Calculated properties

Compound & Symmetry & System & Theory & Remark & Result & expt. \\
\hline
TiMnCoPt & F-43m & Sc substituting for Ti, 1 in 8 & DFT (PBEsol) & - & lattice constant a 6.028 Å; mean distance from the doped site to its 8 nearest neighbours 2.665 Å; change in volume per atom 0.929 % & - \\
SnGe2SiS8 & No. 3 & - & DFT (PBEsol) & - & volume 24.1 Å³ per atom & - \\
Ni2Pd3Co2 & No. 160 & (11-20) facet, 3.9 Å thick film & DFT (PBEsol) & - & mean distance to the nearest neighbour 2.395 Å; distance between the film's outermost nuclei 2.730 Å; shortest distance between two atoms 2.174 Å & - \\
MgZrSb2 & P-3m1 & Cu substituting for Mg, 1 in 9 & v2-sregTM & - & density of states within about 0.4 eV of the Fermi level 0.339 states/eV per atom & - \\
Ir & No. 194 & (0001) facet, 6.6 Å thick film & HSE06 hybrid DFT & - & work function 5.76 eV & Ir (Fm-3m): work function = 5.3 eV (polycrystal, Richardson value with fitted prefactor, thermionic emission) \\
TaZr5Hf2ON7 & No. 1 & middle impurity pair & r2SCAN meta-GGA & - & lattice constant a 6.272 Å; lattice constant b 6.337 Å; lattice constant c 9.970 Å; shortest distance between the two O atoms 3.150 Å & - \\
Mg6Si2N & No. 225 & - & HSE06 hybrid DFT & doubtful: it includes the strain energy of another functional's geometry & formation energy -0.23 eV per atom & - \\
Ga2Sr3As4 & No. 15 & - & DFT (PBEsol) & - & calculated widest gap near the Fermi level 0.660 eV; calculated gap between filled and empty levels 0.660 eV & - \\
Sn3Sr5 & No. 69 & silicon at the tin position (8-fold site), 1 in every 12 substituted & HSE06 hybrid DFT & - & calculated gap between filled and empty levels 0.000 eV & - \\
Au12Ba & No. 12 & - & PBEsol+D3 & doubtful & density of states within about 0.4 eV of the Fermi level 0.237 states/eV per atom & - \\
Al4Au3MgCa2 & No. 21 & indium at the aluminum position (site 1 of 3), 1 in every 12 substituted & DFT (PBEsol) & doubtful: it relaxed to a cell whose proportions differ from the given one's by over 8% & density of states within about 0.4 eV of the Fermi level 0.498 states/eV per atom & - \\
AlCu2Ni3 & No. 164 & (0001) facet, 12.3 Å thick film & EAM (force field) & - & surface energy 1.51 J/m² & - \\
BiSnCu2Au2 & No. 107 & - & DFT-LDA & - & density of states within about 0.4 eV of the Fermi level 0.349 states/eV per atom & - \\
Ni4LaGe2 & No. 140 & - & MACE-MPA-0 (machine-learned potential) & - & volume 15.1 Å³ per atom & - \\
GaHg2CuTe4 & No. 82 & neutral native copper interstitial, 32-atom supercell, referenced to the pure elements & r2SCAN+SOC & doubtful: it includes the strain energy of another functional's geometry & formation energy 1.23 eV & - \\
Cd7MgS4Se4 & No. 1 & zinc at the cadmium position (site 2 of 7), 1 in every 14 substituted & PET-OMAD-S (machine-learned potential) & - & substitution energy -0.20 eV & - \\
InTeI & No. 12 & sulfur at the iodine position, 1 in every 12 substituted & r2SCAN+D3(BJ) & - & net spin moment of the cell 1 μB; largest spin moment on one atom 0.479 μB & - \\
MnTlSbI6 & No. 149 & - & SevenNet-0 (machine-learned potential) & - & bulk modulus 12 GPa & - \\
Sn3Pd12Cr & No. 123 & zinc at the tin position (site 1 of 2), 1 in every 6 substituted & r2SCAN meta-GGA & - & lattice constant a 3.974 Å; lattice constant c 15.73 Å; mean distance from the doped site to its 12 nearest neighbours 2.789 Å; change in volume per atom -1.210 % & - \\
In3Sc2N5 & No. 160 & (11-20) facet, 7.0 Å thick film & r2SCAN+D3(BJ)-ATM+SOC & - & electron affinity 3.40 eV & - \\
Mo6Nb & No. 148 & neutral oxygen interstitial, in the niobium-rich limit, using a cell of 35 atoms & DFT (PBEsol) & - & formation energy -0.25 eV & - \\
Sc2InSe & P63/mmc & (11-20) surface, 5.4 Å film & HSE06 hybrid DFT & doubtful: it includes the strain energy of another functional's geometry & surface energy 0.97 J/m² & - \\
Ni2CoFeB2 & No. 8 & manganese at the cobalt position, 1 in every 6 substituted & DFT (PBEsol) & - & density of states within about 0.4 eV of the Fermi level 0.893 states/eV per atom; spin polarisation near the Fermi level -36.31 %; net spin moment of the cell 18.57 μB; largest spin moment on one atom 2.073 μB & - \\
Ga15Al9Se12PS11 & P31m & - & rVV10 & doubtful & largest spin moment on one atom 0.028 μB & - \\
Mg2FeTaO6 & R3 & Cl substituting for O (site 1 of 2), 16.7% Cl & TASK & not the ground state & net spin moment of the cell 4 μB; largest spin moment on one atom 3.603 μB & - \\
Sn3ZnMg4 & No. 123 & (110) facet, 11.3 Å thick film & rev-vdW-DF2 & - & work function 4.13 eV & - \\
CdMgRb2F6 & No. 225 & mercury at the cadmium position, 1 in every 4 substituted & r2SCAN+D4 & - & substitution energy 2.77 eV & - \\
AuCu3-type Tl3Yb & - & (111) facet, 5.4 Å thick film & r2SCAN meta-GGA & doubtful: two programs disagree under PBEsol & density of states within about 0.2 eV of the Fermi level 0.458 states/eV per atom & - \\
Ta4PtSnS12 & No. 2 & - & rev-vdW-DF2 & - & volume 19.8 Å³ per atom & - \\
Hf2CN4 & No. 164 & - & r2SCAN+D3(BJ)-ATM & - & formation energy -1.34 eV per atom & - \\
VWS4 & No. 164 & chromium at the vanadium position, 1 in every 6 substituted & r2SCAN+D3(BJ) & - & density of states within about 0.4 eV of the Fermi level 0.179 states/eV per atom; spin polarisation near the Fermi level -61.34 %; net spin moment of the cell 4.843 μB; largest spin moment on one atom 2.019 μB & - \\
PdAu2 & R-3m & (11-20) surface, 7.1 Å film & PBEsol+DMFT & - & largest lasting moment of a d shell in the paramagnet 0.064 μB; largest instantaneous moment of a d shell 0.629 μB; mass enhancement of the quasiparticles 1.047 & - \\